[HSE06] Ba₃N₈O₆P₆ [P3̄]: calculated band gap = 6.03 eV
[r2SCAN] Te [P3₁21]: magnetic moment = 0.00 μB/atom
[G0W0 with the Wannier-Mott model (from r2SCAN)] ordered Mg₀.₅Cd₀.₅Se [P4̄m2] (remark: with the binding by the Wannier-Mott model): calculated optical gap by G0W0 and the Bethe-Salpeter equation = 3.02 eV, energy of the lowest direct exciton by G0W0 and the Bethe-Salpeter equation = 3.02 eV
[r2SCAN+rVV10] H₄Li₂Mg [P4₁22]: volume = 9.7 Å³/atom
[r2SCAN, harmonic] PtSi₂Y₂ [C2/m]: lowest optical phonon at Γ (negative if imaginary) by r2SCAN = 60 cm⁻¹, highest phonon at Γ without the LO shift by r2SCAN = 354 cm⁻¹, lowest phonon among the waves that double the cell (negative if imaginary) by r2SCAN = 38 cm⁻¹, most imaginary phonon (negative, or 0 if there is none) by r2SCAN = 0 cm⁻¹, top of the phonon spectrum by r2SCAN = 371 cm⁻¹, mean phonon frequency by r2SCAN = 182 cm⁻¹
[r2SCAN] AgHf₂Pd₃Zr₆ (106) surface [P4/mmm]: surface energy = 1.65 J/m2
[r2SCAN] MgNi3Ge2 [P63/mmc]: density = 7.32 g/cm³, energy above competing phases = 38 meV/atom, cohesive energy = 4.20 eV/atom, states at Fermi level = 0.44 per eV per atom
[r2SCAN] AlSi₂Th [P3̄m1]: bulk modulus = 96 GPa
[the RPA on the volume (on r2SCAN's orbitals)] HO₅PSi [P2₁/c]: volume by the RPA = 8.81 Å³ per atom
[r2SCAN+rVV10] Rb2CaF4 [I4/mmm]: density = 3.54 g/cm³, energy above competing phases = 9 meV/atom, cohesive energy = 4.57 eV/atom
[r2SCAN+rVV10] Ag₂MgSnTe₄ [I4̄2m]: density = 5.46 g/cm³, energy above competing phases = 42 meV/atom, cohesive energy = 3.04 eV/atom
[the Wannier-Mott model (on r2SCAN's masses and permittivity)] Al4SiC4 [P63mc] (remark: by the Wannier-Mott model): calculated binding energy of the exciton that the optical gap counts = 0.06 eV